r2SCAN gives an O atom (bonded to 1 In, 1 Ga and 2 Zn; 3.68 Å from the defect) at interstitial H (charge +1; as a hydroxyl; nearest metals Zn at 2.2 Å, Zn at 2.4 Å, Zn at 2.7 Å, In at 2.7 Å and In at 2.9 Å) in InGaZnO<sub>4</sub> in the amorphous state (remark: such values missed their lab check; a learned potential made the glass) a C_Q(¹⁷O) of 1.20 MHz and a quadrupolar asymmetry parameter η<sub>Q</sub> of 0.85.